First-principles data

crystal  symmetry  system  theory  remark  result
CdBe<sub>4</sub>Te<sub>5</sub> (cadmium beryllium telluride)  P2<sub>1</sub>  H<sub>i</sub>  r2SCAN+rVV10, against HSE06's band edges  -  min(E<sub>T</sub> − E<sub>V</sub>, E<sub>C</sub> − E<sub>T</sub>) for the deepest defect level 0.68 eV; donor level below the CBM 2.11 eV; acceptor transition level relative to the valence band maximum 0.68 eV; H⁺ interstitial formation energy at the valence band edge 1.48 eV
1T-tin(IV) sulfide  -  H<sub>i</sub>  r2SCAN+rVV10, against HSE06's band edges  -  min(E<sub>T</sub> − E<sub>V</sub>, E<sub>C</sub> − E<sub>T</sub>) for the deepest defect level 0.36 eV; donor level below the CBM 0.36 eV; H⁺ interstitial formation energy at the valence band edge -0.46 eV
Si<sub>2</sub>AsPCl<sub>2</sub>  P2<sub>1</sub>  S<sub>Cl</sub>  r2SCAN+rVV10, against HSE06's band edges  relaxed again to a c axis 10% shorter than its try's  min(E<sub>T</sub> − E<sub>V</sub>, E<sub>C</sub> − E<sub>T</sub>) for the deepest defect level 1.47 eV; defect-related photoluminescence (PL) peak energy 1.21 eV; classical capture barrier 1.38 eV
Al<sub>2</sub>Si<sub>4</sub>O<sub>10</sub>(O<sub>2</sub>)  P-1  Cl<sub>i</sub>  r2SCAN+rVV10, against HSE06's band edges  -  min(E<sub>T</sub> − E<sub>V</sub>, E<sub>C</sub> − E<sub>T</sub>) for the deepest defect level 2.00 eV; donor level below the CBM 4.93 eV; acceptor transition level relative to the valence band maximum 2.00 eV
MgHg<sub>4</sub>Te<sub>5</sub> (magnesium mercury telluride)  I-4m2  H<sub>i</sub>  a hydrogen-like model (on r2SCAN+rVV10's band mass)  a hydrogen-like estimate  min(E<sub>T</sub> − E<sub>V</sub>, E<sub>C</sub> − E<sub>T</sub>) for the deepest defect level 0.00 eV; donor level below the CBM 0.00 eV
K<sub>6</sub>Pd<sub>3</sub>Br<sub>4</sub>Cl<sub>8</sub>  Amm2  S<sub>Cl</sub>  r2SCAN+rVV10, against HSE06's band edges  -  min(E<sub>T</sub> − E<sub>V</sub>, E<sub>C</sub> − E<sub>T</sub>) for the deepest defect level 0.43 eV; donor level below the CBM 2.40 eV; depth of the impurity acceptor level above the top of the valence band 2.12 eV
CuNbO<sub>3</sub> (copper niobium oxide)  C2/m  N<sub>O</sub>  r2SCAN, against HSE06's band edges  -  min(E<sub>T</sub> − E<sub>V</sub>, E<sub>C</sub> − E<sub>T</sub>) for the deepest defect level 0.42 eV; acceptor transition level relative to the valence band maximum 0.42 eV
anorpiment (As2S3)  P-1  Ge on As's site  r2SCAN+rVV10, against HSE06's band edges  -  min(E<sub>T</sub> − E<sub>V</sub>, E<sub>C</sub> − E<sub>T</sub>) for the deepest defect level 0.95 eV; depth of the impurity acceptor level above the top of the valence band 0.95 eV
Cd<sub>2</sub>ZnTe<sub>3</sub> (cadmium zinc telluride)  Cc  Na<sub>Cd</sub>  a hydrogen-like model (on r2SCAN+rVV10's band mass)  a hydrogen-like estimate  min(E<sub>T</sub> − E<sub>V</sub>, E<sub>C</sub> − E<sub>T</sub>) for the deepest defect level 0.05 eV; acceptor transition level relative to the valence band maximum 0.05 eV